DFT results

crystal, case, method, remark, result
monoclinic hafnium dioxide, "Y–Sn complex (Y_{Hf}–Sn_{Hf}), charge 0, spin 1/2, about C1 symmetry, nucleus: Sn with 6 O at 2.00 to 2.13 Å, part of the defect, 2.71 Å from the atom with the most spin", DD-PBE0 on HSE06 geometries, the isotropic part lacks core polarization, isotropic ¹¹⁹Sn hyperfine coupling constant A_iso 94.1 MHz; anisotropic part (A∥ − a)/2 of the ¹¹⁹Sn hyperfine interaction 5.66 MHz
the reaction NiCp(NO)* → Ni(Cp)* + NO* on Ni-terminated δ-Ni2Si(100) (axes b < a < c) precovered with 2.9 N(CH3)2 per nm², 1.05 nm² cell, harmonic transition-state theory on optB88-vdW//rev-vdW-DF2, "the same calculation in rev-vdW-DF2 missed its lab check on clean surfaces' barriers; the barrier may be too high, as the path starts above the reactants' lowest state; the layer rearranges into a higher form than its reference, and a lower one may exist; may be too fast, as any rise to the separated fragments isn't counted", "log10 of the reactive sticking coefficient at 300 °C, neglecting site blocking by the layer 0.0"